Relaxed structures from a DFT study of S on Te's site at the Cd core of the 30° Shockley partial in CdTe (F-43m)

They can include metastable forms and reference structures, such as a clean host or a free molecule. Learned potentials proposed many of the starting structures, and made any amorphous part.

The defect in the perfect supercell (Cd288STe287, charge -2), relaxed in r2SCAN:
576
Lattice="24.0947 -22.7167 0 24.0947 22.7167 0 0 0 18.5481" pbc="T T T"
Te 24.089 -19.882 -0.001
Cd 26.767 -18.933 -0.001
Te 18.741 -16.097 -0.001
Te 26.772 -16.093 -0.001
Cd 21.417 -15.147 -0.001
Cd 29.449 -15.144 -0.001
Te 13.387 -12.308 0.001
Te 21.419 -12.307 0
Te 29.455 -12.304 -0.001
Cd 16.064 -11.359 0.001
Cd 24.096 -11.358 0
Te 16.065 -8.519 0.001
Te 24.098 -8.518 0
Te 32.134 -8.516 -0.001
Cd 10.709 -7.573 0.001
Cd 18.742 -7.571 0
Cd 26.776 -7.571 0
Te 10.707 -4.733 0.001
Te 18.743 -4.731 0.001
Te 26.782 -4.731 0.002
Cd 5.347 -3.788 0.001
Cd 13.385 -3.785 0.001
Cd 21.422 -3.783 0.001
Cd 29.461 -3.788 0.003
Te 45.498 -0.953 -0.001
Te 5.351 -0.948 0
Te 13.386 -0.945 0
Te 21.418 -0.943 0.001
Te 29.453 -0.948 0.001
Cd 8.028 0.001 0
Cd 16.063 0.004 0.001
Cd 24.097 0 0.002
Cd 48.177 -0.006 -0.002
Te 8.031 2.842 0
Te 16.063 2.844 0
Te 24.096 2.841 0.002
Te 32.129 2.836 0.001
Te 40.158 2.831 -0.001
Cd 10.708 3.793 -0.001
Cd 18.739 3.795 0.001
Cd 26.774 3.785 0.002
Cd 34.809 3.775 0.004
Cd 42.835 3.779 -0.002
Te 10.711 6.633 -0.001
Te 18.737 6.636 0
Te 26.773 6.625 0.002
Te 34.807 6.616 0.002
Cd 13.386 7.587 -0.002
Cd 21.417 7.575 0.001
Cd 29.451 7.57 0.002
Cd 37.482 7.569 0.001
Te 13.387 10.428 -0.001
Te 21.416 10.415 0.001
Te 29.45 10.41 0.002
Cd 24.095 11.358 0.002
Cd 32.129 11.354 0.001
Te 24.092 14.198 0.001
Te 32.127 14.194 0.001
Cd 26.769 15.143 0.001
Cd 18.731 15.151 0.004
Te 26.762 17.983 0
Cd 22.756 -18.931 2.319
Te 22.758 -16.091 2.318
Te 30.787 -16.092 2.318
Cd 17.402 -15.149 2.317
Cd 25.435 -15.143 2.318
Te 17.403 -12.308 2.318
Te 25.437 -12.303 2.318
Te 33.465 -12.304 2.319
Cd 12.049 -11.361 2.32
Cd 20.08 -11.358 2.318
Cd 28.115 -11.356 2.317
Cd 36.141 -11.351 2.321
Te 12.048 -8.52 2.32
Te 20.081 -8.518 2.319
Te 28.118 -8.516 2.318
Te 36.145 -8.515 2.315
Cd 14.725 -7.572 2.319
Cd 22.759 -7.57 2.319
Cd 30.796 -7.568 2.317
Cd 38.825 -7.564 2.317
Te 6.688 -4.735 2.319
Te 14.725 -4.732 2.32
Te 22.762 -4.73 2.32
Te 30.827 -4.73 2.308
Te 38.812 -4.728 2.254
Cd 9.366 -3.787 2.319
Cd 17.404 -3.784 2.32
Cd 25.441 -3.786 2.321
Cd 33.519 -3.793 2.289
Cd 41.491 -3.794 2.317
Te 33.477 -0.955 2.311
Te 41.494 -0.951 2.315
Te 1.33 -0.95 2.316
Te 9.368 -0.947 2.318
Te 17.402 -0.944 2.319
Te 25.437 -0.946 2.321
Cd 4.009 -0.004 2.318
Cd 12.045 0.003 2.318
Cd 20.079 0.005 2.32
Cd 28.116 -0.002 2.321
Cd 36.167 -0.048 2.29
Cd 44.167 -0.001 2.321
Te 4.012 2.837 2.317
Te 12.047 2.843 2.317
Te 20.078 2.845 2.32
Te 28.113 2.838 2.321
Te 36.153 2.802 2.308
Te 44.174 2.839 2.319
Cd 6.69 3.785 2.318
Cd 14.723 3.794 2.318
Cd 22.757 3.788 2.321
Cd 30.792 3.782 2.321
Cd 38.819 3.778 2.318
Te 14.723 6.634 2.317
Te 22.755 6.628 2.32
Te 30.79 6.622 2.321
Te 38.82 6.618 2.318
Cd 9.37 7.573 2.319
Cd 17.395 7.599 2.312
Cd 25.434 7.572 2.321
Cd 33.469 7.565 2.321
Te 17.387 10.442 2.3
Te 25.433 10.412 2.321
Te 33.467 10.405 2.321
Cd 20.072 11.363 2.316
Cd 28.111 11.357 2.321
Te 20.072 14.203 2.317
Te 28.109 14.197 2.32
Cd 22.75 15.149 2.316
Cd 30.787 15.141 2.32
Te 22.723 17.988 2.3
Cd 25.407 18.927 2.312
Te 24.094 -19.877 4.638
Cd 26.771 -18.931 4.637
Te 18.742 -16.09 4.638
Te 26.772 -16.091 4.637
Cd 21.42 -15.143 4.637
Cd 29.449 -15.145 4.637
Te 13.388 -12.309 4.637
Te 21.42 -12.303 4.637
Te 29.45 -12.305 4.638
Cd 16.065 -11.359 4.637
Cd 24.098 -11.356 4.636
Cd 32.127 -11.359 4.638
Te 16.065 -8.519 4.638
Te 24.1 -8.516 4.637
Te 32.129 -8.52 4.637
Cd 10.708 -7.574 4.638
Cd 18.742 -7.57 4.637
Cd 26.778 -7.57 4.636
Cd 34.807 -7.577 4.635
Te 10.705 -4.734 4.638
Te 18.745 -4.73 4.638
Te 26.792 -4.73 4.634
Te 34.816 -4.737 4.633
Te 42.827 -4.731 4.637
Cd 5.342 -3.79 4.635
Cd 13.383 -3.786 4.638
Cd 21.424 -3.782 4.64
Cd 29.476 -3.791 4.627
Cd 37.494 -3.795 4.605
Te 29.461 -0.951 4.636
Te 37.49 -0.956 4.633
Te 5.349 -0.949 4.636
Te 13.384 -0.945 4.637
Te 21.419 -0.942 4.639
Te 45.51 -0.947 4.637
Cd -0.003 -0.001 4.637
Cd 8.027 -0.002 4.637
Cd 16.062 0.004 4.637
Cd 24.099 0.001 4.64
Cd 32.141 -0.01 4.633
Cd 40.164 -0.001 4.635
Te 8.029 2.838 4.637
Te 16.061 2.844 4.636
Te 24.096 2.841 4.64
Te 32.135 2.831 4.636
Te 40.161 2.838 4.637
Cd 10.707 3.785 4.637
Cd 18.737 3.799 4.635
Cd 26.775 3.785 4.641
Cd 34.818 3.763 4.627
Cd 42.837 3.787 4.638
Te 10.707 6.625 4.638
Te 18.733 6.64 4.631
Te 26.773 6.625 4.64
Te 34.81 6.606 4.635
Cd 13.384 7.574 4.637
Cd 21.414 7.576 4.637
Cd 29.451 7.569 4.64
Cd 37.483 7.567 4.637
Te 13.385 10.414 4.637
Te 21.411 10.416 4.636
Te 29.449 10.409 4.64
Cd 16.06 11.365 4.635
Cd 24.09 11.361 4.637
Cd 32.129 11.352 4.641
Te 16.058 14.205 4.637
Te 24.088 14.201 4.636
Te 32.126 14.193 4.639
Cd 18.737 15.147 4.638
Cd 26.767 15.145 4.637
Te 26.756 17.985 4.631
Cd 21.411 18.93 4.635
Cd 22.756 -18.93 6.956
Te 22.757 -16.09 6.956
Te 30.787 -16.092 6.956
Cd 17.404 -15.144 6.956
Cd 25.434 -15.144 6.956
Te 17.405 -12.304 6.956
Te 25.435 -12.304 6.956
Te 33.465 -12.306 6.956
Cd 12.049 -11.363 6.956
Cd 20.082 -11.356 6.956
Cd 28.112 -11.357 6.956
Te 12.048 -8.522 6.956
Te 20.083 -8.516 6.956
Te 28.115 -8.518 6.956
Te 36.142 -8.52 6.957
Cd 14.725 -7.573 6.956
Cd 22.761 -7.568 6.956
Cd 30.793 -7.573 6.956
Cd 38.816 -7.564 6.957
Te 6.682 -4.734 6.956
Te 14.725 -4.732 6.956
Te 22.77 -4.728 6.956
Te 30.802 -4.734 6.957
Te 38.809 -4.726 6.958
Cd 9.361 -3.789 6.956
Cd 17.403 -3.783 6.956
Cd 25.453 -3.787 6.956
Cd 33.482 -3.792 6.957
Cd 41.487 -3.786 6.957
Te 33.475 -0.953 6.957
Te 1.335 -0.948 6.956
Te 9.366 -0.949 6.956
Te 17.401 -0.943 6.956
Te 25.442 -0.947 6.956
Te 41.498 -0.946 6.956
Cd 4.013 -0.002 6.956
Cd 12.044 -0.001 6.956
Cd 20.078 0.009 6.956
Cd 28.122 -0.006 6.957
Cd 36.154 -0.013 6.957
Cd 44.174 0 6.956
Te 4.015 2.838 6.956
Te 12.045 2.839 6.956
Te 28.118 2.835 6.957
Te 36.149 2.827 6.957
Te 44.175 2.84 6.957
Te 20.074 2.85 6.956
Cd 6.692 3.785 6.956
Cd 14.722 3.788 6.956
Cd 22.754 3.789 6.956
Cd 30.798 3.777 6.957
Cd 38.823 3.783 6.956
Te 14.723 6.628 6.956
Te 22.752 6.63 6.957
Te 30.793 6.618 6.957
Te 38.822 6.623 6.956
Cd 9.369 7.572 6.956
Cd 17.399 7.579 6.957
Cd 25.431 7.574 6.957
Cd 33.474 7.555 6.956
Te 17.396 10.419 6.957
Te 25.428 10.415 6.957
Te 33.469 10.398 6.956
Cd 12.047 11.358 6.956
Cd 20.075 11.361 6.957
Cd 28.107 11.358 6.957
Te 20.074 14.201 6.957
Te 28.106 14.198 6.957
Cd 22.752 15.146 6.957
Cd 30.785 15.142 6.956
Te 22.748 17.985 6.957
Cd 25.427 18.929 6.956
Te 24.094 -19.877 9.275
Cd 26.771 -18.931 9.275
Te 18.742 -16.09 9.275
Te 26.772 -16.091 9.275
Cd 21.419 -15.143 9.275
Cd 29.449 -15.145 9.275
Te 13.388 -12.309 9.275
Te 21.42 -12.303 9.275
Te 29.45 -12.305 9.275
Cd 16.065 -11.359 9.275
Cd 24.098 -11.356 9.275
Cd 32.127 -11.359 9.275
Te 16.065 -8.519 9.275
Te 24.1 -8.516 9.275
Te 32.129 -8.52 9.276
Cd 10.708 -7.574 9.274
Cd 18.742 -7.57 9.274
Cd 26.778 -7.57 9.276
Cd 34.807 -7.577 9.278
Te 10.705 -4.734 9.274
Te 18.745 -4.73 9.274
Te 26.792 -4.73 9.278
Te 34.816 -4.738 9.282
Te 42.826 -4.731 9.277
Cd 5.342 -3.79 9.277
Cd 13.383 -3.786 9.274
Cd 21.423 -3.782 9.272
Cd 29.476 -3.791 9.286
Cd 37.494 -3.795 9.311
Te 29.46 -0.951 9.278
Te 37.49 -0.956 9.282
Te 5.349 -0.949 9.276
Te 13.384 -0.945 9.275
Te 21.419 -0.942 9.273
Te 45.51 -0.947 9.276
Cd -0.003 -0.001 9.275
Cd 8.027 -0.002 9.275
Cd 16.062 0.004 9.275
Cd 24.099 0 9.273
Cd 32.14 -0.01 9.28
Cd 40.164 -0.002 9.278
Te 8.029 2.838 9.275
Te 16.061 2.844 9.276
Te 24.096 2.841 9.274
Te 32.135 2.831 9.278
Te 40.161 2.838 9.276
Cd 10.706 3.785 9.275
Cd 18.737 3.799 9.277
Cd 26.775 3.785 9.272
Cd 34.818 3.763 9.287
Cd 42.837 3.787 9.275
Te 10.707 6.625 9.275
Te 18.733 6.64 9.282
Te 26.773 6.625 9.273
Te 34.81 6.606 9.278
Cd 13.384 7.574 9.275
Cd 21.414 7.576 9.276
Cd 29.452 7.569 9.273
Cd 37.483 7.567 9.276
Te 13.385 10.413 9.276
Te 21.411 10.416 9.278
Te 29.449 10.409 9.273
Cd 16.06 11.365 9.278
Cd 24.09 11.361 9.277
Cd 32.129 11.352 9.272
Te 16.058 14.205 9.278
Te 24.088 14.201 9.278
Te 32.126 14.193 9.274
Cd 18.736 15.147 9.276
Cd 26.767 15.145 9.276
Te 26.756 17.985 9.282
Cd 21.41 18.93 9.278
Cd 22.756 -18.931 11.594
Te 22.758 -16.091 11.594
Te 30.787 -16.092 11.594
Cd 17.402 -15.149 11.595
Cd 25.435 -15.143 11.594
Te 17.403 -12.308 11.594
Te 25.437 -12.303 11.594
Te 33.465 -12.304 11.594
Cd 12.049 -11.361 11.593
Cd 20.08 -11.358 11.594
Cd 28.115 -11.356 11.595
Cd 36.141 -11.352 11.592
Te 12.048 -8.52 11.593
Te 20.081 -8.518 11.593
Te 28.118 -8.516 11.595
Te 36.145 -8.515 11.598
Cd 14.725 -7.572 11.593
Cd 22.759 -7.57 11.593
Cd 30.796 -7.568 11.595
Cd 38.825 -7.564 11.598
Te 6.688 -4.735 11.594
Te 14.725 -4.732 11.592
Te 22.762 -4.73 11.592
Te 30.827 -4.73 11.605
Cd 9.366 -3.787 11.593
Cd 17.403 -3.784 11.592
Cd 25.441 -3.786 11.592
Cd 33.519 -3.793 11.625
Cd 41.49 -3.794 11.598
Te 33.477 -0.955 11.603
Te 41.494 -0.951 11.598
Te 1.33 -0.95 11.596
Te 9.368 -0.947 11.594
Te 17.402 -0.944 11.593
Te 25.437 -0.946 11.593
Cd 4.008 -0.004 11.595
Cd 12.045 0.003 11.594
Cd 20.079 0.005 11.592
Cd 28.116 -0.001 11.593
Cd 36.167 -0.048 11.624
Cd 44.167 -0.001 11.592
Te 4.012 2.837 11.595
Te 12.047 2.843 11.595
Te 20.078 2.845 11.593
Te 28.113 2.838 11.593
Te 36.153 2.801 11.605
Te 44.174 2.838 11.594
Cd 6.69 3.785 11.594
Cd 14.723 3.794 11.595
Cd 22.757 3.788 11.593
Cd 30.791 3.782 11.593
Cd 38.819 3.778 11.595
Te 14.723 6.635 11.596
Te 22.755 6.628 11.593
Te 30.79 6.622 11.593
Te 38.82 6.618 11.595
Cd 9.37 7.573 11.593
Cd 17.395 7.599 11.601
Cd 25.434 7.571 11.592
Cd 33.469 7.565 11.592
Te 17.387 10.442 11.614
Te 25.433 10.412 11.593
Te 33.467 10.406 11.592
Cd 20.072 11.363 11.598
Cd 28.111 11.357 11.592
Te 20.072 14.203 11.598
Te 28.109 14.197 11.593
Cd 22.75 15.149 11.597
Cd 30.787 15.141 11.592
Te 22.723 17.988 11.614
Cd 25.406 18.926 11.601
Te 38.812 -4.728 11.662
Te 24.089 -19.882 13.913
Cd 26.767 -18.933 13.913
Te 18.741 -16.097 13.913
Te 26.772 -16.093 13.913
Cd 21.417 -15.147 13.913
Cd 29.449 -15.144 13.913
Te 13.387 -12.308 13.912
Te 21.419 -12.307 13.912
Te 29.454 -12.304 13.913
Cd 16.064 -11.359 13.912
Cd 24.096 -11.358 13.912
Cd 32.132 -11.356 13.915
Te 16.065 -8.519 13.911
Te 24.098 -8.518 13.912
Te 32.134 -8.516 13.914
Cd 10.709 -7.573 13.911
Cd 18.742 -7.571 13.911
Cd 26.776 -7.571 13.912
Cd 34.807 -7.567 13.92
Te 10.707 -4.733 13.911
Te 18.743 -4.731 13.911
Te 26.781 -4.732 13.911
Te 34.876 -4.73 13.946
Cd 5.346 -3.788 13.912
Cd 13.385 -3.785 13.911
Cd 21.422 -3.783 13.911
Cd 29.461 -3.787 13.909
Te 37.503 -1.016 13.946
Te 45.497 -0.953 13.914
Te 5.351 -0.948 13.912
Te 13.386 -0.945 13.912
Te 21.418 -0.943 13.911
Te 29.453 -0.948 13.912
Cd 8.028 0.001 13.912
Cd 16.063 0.004 13.911
Cd 24.097 0 13.911
Cd 32.132 -0.004 13.917
Cd 40.154 -0.006 13.92
Cd 48.177 -0.006 13.914
Te 8.031 2.841 13.912
Te 16.063 2.844 13.912
Te 24.096 2.84 13.912
Te 32.129 2.836 13.912
Te 40.158 2.831 13.914
Cd 10.708 3.793 13.913
Cd 18.739 3.795 13.912
Cd 26.774 3.785 13.912
Cd 34.809 3.775 13.909
Cd 42.835 3.779 13.915
Te 10.711 6.633 13.913
Te 18.737 6.636 13.913
Te 26.773 6.625 13.912
Te 34.807 6.616 13.911
Cd 13.386 7.587 13.914
Cd 21.417 7.575 13.913
Cd 29.451 7.57 13.911
Cd 37.482 7.569 13.912
Te 13.386 10.428 13.914
Te 21.416 10.415 13.913
Te 29.45 10.41 13.911
Cd 16.049 11.413 13.935
Cd 24.095 11.358 13.912
Cd 32.129 11.354 13.911
Te 24.092 14.198 13.913
Te 32.127 14.194 13.911
Cd 26.77 15.143 13.912
Cd 18.73 15.152 13.91
Te 26.762 17.983 13.913
Cd 21.361 18.925 13.935
Te 42.767 -4.729 13.954
Te 16.037 14.261 13.954
Cd 37.598 -3.869 14.107
Cd 22.737 -18.948 16.23
Te 22.751 -16.105 16.23
Te 30.797 -16.082 16.23
Cd 25.427 -15.151 16.23
Cd 17.402 -15.147 16.23
Te 17.403 -12.307 16.23
Te 25.433 -12.31 16.23
Te 33.491 -12.278 16.23
Cd 12.048 -11.361 16.23
Cd 20.08 -11.358 16.23
Cd 28.111 -11.36 16.23
Cd 36.169 -11.305 16.23
Te 12.048 -8.52 16.23
Te 20.081 -8.518 16.23
Te 28.114 -8.52 16.23
Te 36.192 -8.458 16.231
Cd 14.725 -7.572 16.23
Cd 22.759 -7.57 16.23
Cd 30.791 -7.572 16.23
Cd 38.819 -7.33 16.231
Te 6.688 -4.734 16.23
Te 14.725 -4.732 16.23
Te 22.762 -4.73 16.23
Te 30.798 -4.733 16.23
S 38.819 -4.733 16.233
Cd 41.267 -3.867 16.231
Cd 9.366 -3.787 16.23
Cd 17.403 -3.784 16.23
Cd 25.442 -3.786 16.23
Cd 33.476 -3.796 16.231
Te 33.473 -0.953 16.231
Te 41.456 -1.014 16.231
Te 1.333 -0.948 16.23
Te 9.369 -0.946 16.23
Te 17.402 -0.944 16.23
Te 25.436 -0.946 16.231
Cd 4.011 0 16.23
Cd 12.046 0.003 16.23
Cd 20.079 0.005 16.23
Cd 28.114 -0.002 16.231
Cd 36.155 -0.008 16.231
Cd 44.133 -0.043 16.23
Te 4.017 2.841 16.23
Te 12.047 2.843 16.23
Te 20.078 2.846 16.23
Te 28.113 2.838 16.231
Te 36.146 2.829 16.231
Te 44.158 2.805 16.23
Cd 6.694 3.794 16.23
Cd 14.724 3.793 16.23
Cd 22.757 3.787 16.231
Cd 30.791 3.784 16.231
Cd 38.82 3.781 16.23
Te 14.724 6.634 16.23
Te 22.756 6.627 16.231
Te 30.789 6.623 16.231
Te 38.82 6.621 16.23
Cd 9.379 7.596 16.23
Cd 17.399 7.588 16.23
Cd 25.435 7.572 16.231
Cd 33.469 7.564 16.23
Te 17.399 10.43 16.231
Te 25.433 10.412 16.231
Te 33.467 10.405 16.23
Cd 20.08 11.366 16.231
Cd 28.111 11.356 16.231
Te 20.072 14.204 16.231
Te 28.11 14.196 16.231
Cd 22.75 15.141 16.231
Cd 30.788 15.142 16.23
Te 22.739 17.981 16.231
Cd 25.419 18.929 16.23
Cd 37.598 -3.869 18.358
Cd 32.132 -11.356 18.546
Cd 34.807 -7.567 18.541
Te 34.876 -4.731 18.516
Te 42.767 -4.729 18.508
Te 37.503 -1.016 18.516
Cd 32.132 -0.004 18.545
Cd 40.154 -0.005 18.541
Cd 16.049 11.414 18.527
Te 16.037 14.261 18.508
Cd 21.361 18.925 18.527
